Calculated properties

the potassium bismuth zirconium oxide KBiZr$_2$O$_6$ (R3) was studied in HSE06 hybrid DFT, where its C33 equals 155.1 GPa, its C44 equals 61.30 GPa, its ν$_H$ equals 0.209, its v$_L$ (polycrystal) equals 5.432 km s⁻¹, its transverse elastic wave velocity in the polycrystal equals 3.295 km s⁻¹ and its Debye temperature from elastic wave velocities equals 446.0 K.
Within r2SCAN meta-GGA, Ti2MnIr2NiAl2 (P-4m2) is found to have a C33 of 305.2 GPa, a C44 of 131.4 GPa, a ν$_H$ of 0.298, a v$_L$ (polycrystal) of 5.956 km s⁻¹, a transverse elastic wave velocity in the polycrystal of 3.197 km s⁻¹ and a Debye temperature from elastic wave velocities of 447.8 K.